First-principles data

triclinic MoBrCl3 [P-1] was studied in r2SCAN+U+rVV10, where its electron density of states mass equals 7.4 m_e, its effective density of conduction states at 300 K equals 5e+20 per cm³, its distance to the next conduction band of its spin equals 0.08 eV, its hole mass equals 6.0 m_e, its hole density of states mass equals 6.2 m_e and its effective density of valence states at 300 K equals 3.8e+20 per cm³.

Within r2SCAN+U, tetragonal VNbAlO6 [P42nm] is found to have a field gradient Vzz (Al) of 0.41 ×10²¹ V/m², a field gradient's asymmetry (Al) of 0.11, a quadrupole coupling size (Al) of 1.46 MHz, a highest NQR line (Al) of 0.436 MHz, a field gradient Vzz (Nb) of 5.62 ×10²¹ V/m² and a field gradient's asymmetry (Nb) of 0.15.

Within r²SCAN, cubic RhNiZrMg [F-43m] is found to have an interband ε2 (0.5 eV) of 81, an interband ε2 (0.75 eV) of 35, an interband ε2 (1 eV) of 14, an interband ε2 (1.25 eV) of 13, an interband ε2 (1.5 eV) of 8.3 and an interband ε2 (2 eV) of 13.

triclinic C5H4LiNO3S [P-1] was studied in r2SCAN+rVV10, where its bulk over shear modulus equals 2.59, its longitudinal sound speed equals 4.21 km/s, its transverse sound speed equals 2.12 km/s, its mean sound speed equals 2.38 km/s, its Debye temperature equals 323 K and its minimum lattice thermal conductivity equals 0.98 W/(m K).

monoclinic CrVAs4 [Cm] was studied in r²SCAN (remark: metallic, and in good metals electrons carry most of the heat), where its bulk over shear modulus equals 1.15, its longitudinal sound speed equals 5.45 km/s, its transverse sound speed equals 3.46 km/s, its mean sound speed equals 3.80 km/s, its Debye temperature equals 448 K and its minimum lattice thermal conductivity equals 1.1 W/(m K).

Within r²SCAN, HfTiCSe [P-6m2] is found to have a resistivity times mean free path along worst axis of 53.0 ×10⁻¹⁶ Ω m².

Within r²SCAN, orthorhombic Cs2UO9P2 [Pmmn] is found to have an energy above hull of 0.0 meV/atom, a cohesive energy of 5.56 eV/atom, a density of 4.67 g/cm³ and a formation energy with spin-orbit coupling of -2.766 eV/atom.

Within r2SCAN+U, monoclinic KFe2HSe4O12 [P2] is found to have an electrons per atom (filled shells, K 3p) of 6.0, a band centre from the valence band top (filled shells, K 3p) of -11.08 eV, an electrons per atom (filled shells, Fe 3d) of 5.6, a band centre from the valence band top (filled shells, Fe 3d) of -5.81 eV, an electrons per atom (filled shells, H 1s) of 0.4 and a band centre from the valence band top (filled shells, H 1s) of -7.50 eV.

KIn2CrCl6 [P21/c] was studied in r2SCAN+U+rVV10 shifted to the HSE06 gap, where its refractive index at 589 nm (at 15° from a) equals 2.09, its refractive index at 589 nm (at 14° from c) equals 2.12 and its refractive index at 589 nm (along b) equals 2.19.

orthorhombic Cu2Fe2La3Si4 [Immm] was studied in r²SCAN (remark: metallic, and in good metals electrons carry most of the heat), where its bulk over shear modulus equals 1.71, its longitudinal sound speed equals 5.25 km/s, its transverse sound speed equals 3.01 km/s, its mean sound speed equals 3.34 km/s, its Debye temperature equals 370 K and its minimum lattice thermal conductivity equals 0.87 W/(m K).

hexagonal Sn4MnNb [P6222] was studied in r²SCAN, where its energy of formation equals -0.06 eV per atom.

Within r2SCAN+rVV10 shifted to the HSE06 gap, orthorhombic HgCuSeBr [Pmma] is found to have a calculated onset above band gap of 0.20 eV, an onset of direct absorption at 10 per μm of 2.68 eV, a direct absorption at 589 nm of 2.6 per μm and an efficiency of an ideal solar cell 0.5 μm thick by direct absorption of 19.9 %.